Simulation summary

AlI2 on the (001) face of Al/Cu-terminated η2-CuAl in the b < c < a setting was studied in rev-vdW-DF2 (remark: this method missed its lab check; some starts fell apart, so it may be short-lived), where its formation energy (against Al(s), HI(g) and H2(g)) equals -3.40 eV.

Pca2₁ HfO2 with 6.25% Ce on the cation sites (epitaxially strained to the (001) plane of the polar phase at +3% biaxial strain, in its own lowest-energy orientation, single Hf30Ce2O64 SQS) was studied in GGA-PBEsol (remark: not checked against measurements), where its energy relative to the polar Pca21 film equals -20.8 meV per formula unit.

One C atom captured by the Ru monovacancy in cubic RuTi (space group Pm-3m, No. 221) (C with 1 Ru and 4 Ti neighbors, incl. vacancy formation, μ_C from diamond, μ_Ru from pure Ru) was studied in r²SCAN (remark: not checked against measurements), where its solution energy (without zero-point energy) equals 3.34 eV.

Within r²SCAN, one F atom captured by the Nb monovacancy in tetragonal N3Nb4 (space group I4/mmm, No. 139) (energetically preferred Nb site, 5 Nb and 12 N in the coordination shell of F) (remark: rough, from a coarse k-mesh) is found to have a relaxation volume of 1.0 Å³.

A Ga atom (with a share of the trapped electrons; neighbours O at 1.95, 1.97 and 1.98 Å; nearest metal Ga at 2.47 Å; 2.58 Å from the defect) at interstitial H (charge -1; as a hydroxyl; nearest metals Ga at 2.4 Å, Ga at 2.4 Å, Ga at 2.6 Å, Ga at 2.6 Å and Ga at 2.6 Å) in amorphous-phase Ga2O3 was studied in LAK on r²SCAN geometries (remark: such values missed their lab check; a learned potential made the glass; metals trap two of the electrons; includes a lasting rearrangement of the glass), where its quadrupole coupling C_Q of ⁷¹Ga equals -25.3 MHz and its field-gradient asymmetry η equals 0.41.

nitrogen vacancy near the interface of (0001)-oriented Al0.25Ga0.75N with Al2O3 (6.1 Å into the Al0.25Ga0.75N from interface 2, the N face, (000-1), of Al0.25Ga0.75N against Al2O3, at a site bonded to 4 Ga, Fermi level at the VBM of Al0.25Ga0.75N, against N2 molecules) was studied in HISS (remark: one site in one model; not checked against measurements), where its formation energy (charge +2) equals -0.86 eV, its formation energy (charge +1) equals 0.58 eV, its formation energy (charge 0) equals 4.66 eV and its formation energy (charge -1) equals 8.53 eV.

A Ga atom (bonded to 4 O; 2.97 Å from the defect) at interstitial H (charge -1; as H on metal; nearest metals In at 1.9 Å, In at 1.9 Å, In at 2.8 Å, Ga at 3.0 Å and Ga at 3.1 Å) in amorphous In-Ga-Zn oxide (In:Ga:Zn = 2:3:1) was studied in LAK on r²SCAN geometries (remark: such values missed their lab check; a learned potential made the glass; usually not the lowest form at this charge; includes a lasting rearrangement of the glass), where its quadrupole coupling C_Q of ⁷¹Ga equals -14.2 MHz.

Within r²SCAN+rVV10, a zero-bias MIM junction of FE ZrO2(111) (Pca2_1) with Ru(0001) on both sides (6 cation planes thick, hcp Ru strained to fit the film, abrupt single-domain model, polarization counted from cubic fluorite, with 1/2 O added for each outermost cation at its top interface, polarized toward the top interface, at the interface that the polarization points away from) (remark: not checked against measurements) is found to have an areal density of contacts from the film's O to the electrode's Ru of 10.9 per nm², a shortest length of contacts from the film's O to the electrode's Ru of 1.97 Å, a mean length of contacts from the film's O to the electrode's Ru of 2.17 Å, an areal density of contacts from the film's Zr to the electrode's Ru of 30.6 per nm², a shortest length of contacts from the film's Zr to the electrode's Ru of 2.98 Å and a mean length of contacts from the film's Zr to the electrode's Ru of 3.42 Å.